First-principles data

r2SCAN+U gives FrBa2Co2F9 [R3m] a nearest neighbours (Co–F) of 1.98 Å, a nearest neighbours (Ba–F) of 2.73 Å and a nearest neighbours (Fr–F) of 2.96 Å.

r2SCAN+rVV10 predicts that C6H8ClCuN2 [C2/c] has a nearest neighbours (H–C) of 1.08 Å, a nearest neighbours (N–C) of 1.35 Å, a nearest neighbours (N–Cu) of 1.93 Å and a nearest neighbours (Cu–Cl) of 2.36 Å.

r²SCAN predicts that VSb2 [I4/mcm] has a nearest neighbours (Sb–Sb) of 2.86 Å and a nearest neighbours (V–Sb) of 2.89 Å.

r2SCAN+rVV10 gives C16H14AuI3N2S4 [P21/m] a nearest neighbours (H–C) of 1.08 Å, a nearest neighbours (N–C) of 1.35 Å, a nearest neighbours (C–C) of 1.39 Å, a nearest neighbours (C–S) of 1.69 Å, a nearest neighbours (Au–S) of 2.31 Å and a nearest neighbours (H–I) of 2.85 Å.

r²SCAN predicts that Ca2Ni6P3 [P-62m] has a nearest neighbours (Ni–P) of 2.22 Å and a nearest neighbours (Ca–Ni) of 2.81 Å.

r2SCAN+rVV10 gives KCaSbI6 [P312] a nearest neighbours (Sb–I) of 3.03 Å, a nearest neighbours (Ca–I) of 3.11 Å and a nearest neighbours (K–I) of 3.45 Å.

r2SCAN+U gives Na3PuO4(OH)2 [Fdd2] a nearest neighbours (O–H) of 0.97 Å, a nearest neighbours (Pu–O) of 1.89 Å and a nearest neighbours (Na–O) of 2.26 Å.

r²SCAN predicts that CaMnRhAs2 [I-4m2] has a nearest neighbours (Mn–As) of 2.49 Å, a nearest neighbours (Rh–As) of 2.49 Å and a nearest neighbours (Ca–As) of 3.18 Å.

r²SCAN predicts that Sr2Ag5Al5 [Amm2] has a nearest neighbours (Ag–Al) of 2.61 Å, a nearest neighbours (Sr–Ag) of 3.35 Å and a nearest neighbours (Sr–Al) of 3.40 Å.

r²SCAN predicts that Ru2ZrGa [P4/mmm] has a nearest neighbours (Ru–Ga) of 2.71 Å and a nearest neighbours (Ru–Zr) of 2.71 Å.

r²SCAN predicts that Ca10(CO3)(PO4)6 [P1] has a nearest neighbours (C–O) of 1.26 Å, a nearest neighbours (P–O) of 1.53 Å and a nearest neighbours (Ca–O) of 2.28 Å.

r2SCAN+U gives Sr2MnAmO6 [Fm-3m] a nearest neighbours (Mn–O) of 1.90 Å, a nearest neighbours (Am–O) of 2.16 Å and a nearest neighbours (Sr–O) of 2.87 Å.

r²SCAN gives VRh2Ir [Cmcm] a nearest neighbours (V–Ir) of 2.64 Å and a nearest neighbours (Rh–Rh) of 2.65 Å.

r²SCAN gives GdB6 [Pm-3m] a nearest neighbours (B–B) of 1.63 Å and a nearest neighbours (Gd–B) of 3.01 Å.

r²SCAN gives Hf2Pd3Ag [P4mm] a nearest neighbours (Hf–Pd) of 2.74 Å, a nearest neighbours (Pd–Pd) of 2.82 Å and a nearest neighbours (Pd–Ag) of 2.84 Å.

r²SCAN gives Y3Ag2In9 [Immm] a nearest neighbours (In–In) of 2.82 Å, a nearest neighbours (Ag–In) of 2.88 Å, a nearest neighbours (Y–Ag) of 3.28 Å and a nearest neighbours (Y–In) of 3.32 Å.